Computed values

1. CuTiVS4 in Pmma: r2SCAN orbital-resolved DOS at E_F for Cu 3d (eV⁻¹ per Cu atom) 0.14, orbital-resolved DOS at E_F for Ti 3d (eV⁻¹ per Ti atom) 0.26, orbital-resolved DOS at E_F for V 3d (eV⁻¹ per V atom) 0.85, orbital-resolved DOS at E_F for S 3p (eV⁻¹ per S atom) 0.13
2. Sc3IrZn8 intermetallic in R3m: r2SCAN orbital-resolved DOS at E_F for Sc 3d (eV⁻¹ per Sc atom) 0.84, orbital-resolved DOS at E_F for Ir 5d (eV⁻¹ per Ir atom) 0.23, orbital-resolved DOS at E_F for Zn 3d (eV⁻¹ per Zn atom) 0.010
3. Ca3Au7Ga4 intermetallic in C2/m: r2SCAN orbital-resolved DOS at E_F for Ca 3d (eV⁻¹ per Ca atom) 0.33, orbital-resolved DOS at E_F for Au 5d (eV⁻¹ per Au atom) 0.085, orbital-resolved DOS at E_F for Ga 4s (eV⁻¹ per Ga atom) 0.061, orbital-resolved DOS at E_F for Ga 4p (eV⁻¹ per Ga atom) 0.54
4. YSc2PtGa3Ge2 in Amm2: r2SCAN orbital-resolved DOS at E_F for Y 4d (eV⁻¹ per Y atom) 0.54, orbital-resolved DOS at E_F for Sc 3d (eV⁻¹ per Sc atom) 0.71, orbital-resolved DOS at E_F for Pt 5d (eV⁻¹ per Pt atom) 0.31, orbital-resolved DOS at E_F for Ga 4s (eV⁻¹ per Ga atom) 0.096, orbital-resolved DOS at E_F for Ga 4p (eV⁻¹ per Ga atom) 0.23, orbital-resolved DOS at E_F for Ge 4s (eV⁻¹ per Ge atom) 0.062
5. Y6CoSn2 intermetallic in Imm2: r2SCAN orbital-resolved DOS at E_F for Y 4d (eV⁻¹ per Y atom) 0.40, orbital-resolved DOS at E_F for Co 3d (eV⁻¹ per Co atom) 0.22, orbital-resolved DOS at E_F for Sn 5s (eV⁻¹ per Sn atom) 0.009, orbital-resolved DOS at E_F for Sn 5p (eV⁻¹ per Sn atom) 0.23
6. Ti3Bi intermetallic in Cmcm: r2SCAN orbital-resolved DOS at E_F for Ti 3d (eV⁻¹ per Ti atom) 0.82, orbital-resolved DOS at E_F for Bi 6s (eV⁻¹ per Bi atom) 0.005, orbital-resolved DOS at E_F for Bi 6p (eV⁻¹ per Bi atom) 0.083
7. Ba3BiSc2O9 in P-3m1: r2SCAN orbital-resolved DOS at E_F for Ba 5d (eV⁻¹ per Ba atom) 0.035, orbital-resolved DOS at E_F for Bi 6s (eV⁻¹ per Bi atom) 0.001, orbital-resolved DOS at E_F for Bi 6p (eV⁻¹ per Bi atom) 0.009, orbital-resolved DOS at E_F for Sc 3d (eV⁻¹ per Sc atom) 0.018, orbital-resolved DOS at E_F for O 2p (eV⁻¹ per O atom) 0.50
8. Sr3LaAl8 in R3m: r2SCAN orbital-resolved DOS at E_F for Sr 4d (eV⁻¹ per Sr atom) 0.39, orbital-resolved DOS at E_F for La 5d (eV⁻¹ per La atom) 0.61, orbital-resolved DOS at E_F for La 4f (eV⁻¹ per La atom) 0.069, orbital-resolved DOS at E_F for Al 3p (eV⁻¹ per Al atom) 0.28
9. Ca3AuIn3Sn2 intermetallic in P-62m: r2SCAN orbital-resolved DOS at E_F for Ca 3d (eV⁻¹ per Ca atom) 0.13, orbital-resolved DOS at E_F for Au 5d (eV⁻¹ per Au atom) 0.068, orbital-resolved DOS at E_F for In 5s (eV⁻¹ per In atom) 0.086, orbital-resolved DOS at E_F for In 5p (eV⁻¹ per In atom) 0.16, orbital-resolved DOS at E_F for Sn 5s (eV⁻¹ per Sn atom) 0.036, orbital-resolved DOS at E_F for Sn 5p (eV⁻¹ per Sn atom) 0.19
10. scandium nickel germanide (Sc6Ni5Ge) in Immm: r2SCAN orbital-resolved DOS at E_F for Sc 3d (eV⁻¹ per Sc atom) 0.55, orbital-resolved DOS at E_F for Ni 3d (eV⁻¹ per Ni atom) 0.52, orbital-resolved DOS at E_F for Ge 4s (eV⁻¹ per Ge atom) 0.027, orbital-resolved DOS at E_F for Ge 4p (eV⁻¹ per Ge atom) 0.37
11. Sr2RhPtAl4 in Amm2: r2SCAN orbital-resolved DOS at E_F for Sr 4d (eV⁻¹ per Sr atom) 0.45, orbital-resolved DOS at E_F for Rh 4d (eV⁻¹ per Rh atom) 0.38, orbital-resolved DOS at E_F for Pt 5d (eV⁻¹ per Pt atom) 0.18, orbital-resolved DOS at E_F for Al 3p (eV⁻¹ per Al atom) 0.41
12. zirconium nickel phosphide (ZrNiP) in P6_3/mmc: r2SCAN orbital-resolved DOS at E_F for Zr 4d (eV⁻¹ per Zr atom) 0.92, orbital-resolved DOS at E_F for Ni 3d (eV⁻¹ per Ni atom) 0.56, orbital-resolved DOS at E_F for P 3p (eV⁻¹ per P atom) 0.092